PBEsol run on NaAuCl2 [Amm2] finished: cell volume per atom = 21.5 Å³/atom
LDA run on HfZrTiSiO8 [P2], biaxially strained by -1% in the (100) plane finished: cell volume per atom = 11.5 Å³/atom